Simulation summary

Calculations on the (100) face of BiO3V in Pnma, no. 62 (t_film = 5.6 Å) with HSE06 hybrid DFT yield a largest spin moment on one atom of 1.423 μB.
With HISS, we obtain for CeLi3Sb2 in P-3m1, no. 164 a largest spin moment on one atom of 1.001 μB.
Calculations on Bi substituting for Zn (site 2 of 3) in Mo2O9Zn3 in P21/m, no. 11 (1 out of 6) with DFT-LDA (remark: doubtful: differences from other cells or methods may come from unequal k-meshes, smearings or other settings) yield a largest spin moment on one atom of 0.796 μB.
Calculations on Ce2CuMg4Pt in Pm, no. 6 with mBEEF yield a largest spin moment on one atom of 1.027 μB.
With r2SCAN meta-GGA, we obtain for Y substituting for Pd in VPd3 in Pm-3m (1 in 24) a largest spin moment on one atom of 2.006 μB.
With GGA-PBEsol, we obtain for Re substituting for Zn in LiNbO3-type zinc metastannate (1 out of 8) (remark: doubtful: differences from other cells or methods may come from unequal k-meshes, smearings or other settings) a largest spin moment on one atom of 1.508 μB.
With r2SCAN+rVV10, we obtain for the (11-20) face of F6MoZn in R-3, no. 148 (t_film = 13.0 Å) a largest spin moment on one atom of 1.270 μB.
With r2SCAN meta-GGA, we obtain for B4UW in Cmmm, no. 65 (remark: doubtful) a largest spin moment on one atom of 1.744 μB.
Calculations on V3CoGaSe8 in R3m with DFT-LDA yield a largest spin moment on one atom of 0.584 μB.
Calculations on the (001) face of alpha-PbCl2-type manganese difluoride (t_film = 6.9 Å) with GGA-PBEsol (remark: not the ground state) yield a largest spin moment on one atom of 4.309 μB.
With PBEsol+SOC, we obtain for a neutral Fe antisite on the Pt site in FePtSb2Zr2 in I-42d, no. 122 (24 atoms per supercell) a largest spin moment on one atom of 1.146 μB and a largest orbital moment on one atom, in size of 0.049 μB.
Calculations on the (001) face of iron dititanate (FeTi2O5) in Cmcm, no. 63 (t_film = 20.0 Å) with HSE06 hybrid DFT yield a largest spin moment on one atom of 3.546 μB.
Calculations on the (100) face of NbO4V in Cmm2, no. 35 (t_film = 6.6 Å) with HSE06 hybrid DFT yield a largest spin moment on one atom of 1.186 μB.
Calculations on N substituting for O (site 5 of 7) in BaH2O14P4Si in P-1, no. 2 (with 7.14% nitrogen) with HSE06 hybrid DFT (remark: doubtful: the result may have an error that comes from the set-up or the analysis) yield a largest spin moment on one atom of 0.300 μB.
Calculations on CrNa2ScSe4 in P2/m, no. 10 with r2SCAN+rVV10 yield a largest spin moment on one atom of 3.088 μB.
Calculations on Cs4RhO4 in C2/m with TASK yield a largest spin moment on one atom of 1.653 μB.
Calculations on MgO5V2 in Cmcm, no. 63 with GGA-PBEsol yield a largest spin moment on one atom of 0.739 μB.
With r2SCAN+rVV10, we obtain for Ga substituting for Sn (3-fold site) in Sn3O4 in P21/c (1 in 12) (remark: doubtful: differences from other cells or methods may come from unequal k-meshes, smearings or other settings) a largest spin moment on one atom of 0.085 μB.
Calculations on a two-dimensional (2D) nanosheet of Br2CoO3Sb2 with r2SCAN+rVV10 (remark: not the ground state) yield a largest spin moment on one atom of 2.541 μB.
With GGA-PBEsol, we obtain for Ca5Ir2O12Sr in P1, no. 1 (remark: doubtful) a largest spin moment on one atom of 1.510 μB.
With GGA-PBEsol, we obtain for Au substituting for Cu in AgCuF6 in R-3, no. 148 (1 out of 4) (remark: doubtful: two programs disagree under PBEsol) a largest spin moment on one atom of 0.656 μB.
With GGA-PBEsol, we obtain for S substituting for F in F2HLi in R-3m, no. 166 (1 out of 16) (remark: doubtful: two programs disagree under PBEsol) a largest spin moment on one atom of 0.165 μB.
With HSE06 hybrid DFT, we obtain for LiO6Si2V in C2/c, no. 15 a largest spin moment on one atom of 1.646 μB.
With vdW-DF-C09, we obtain for Sr2CuSi2O7 in P-421m a largest spin moment on one atom of 0.592 μB.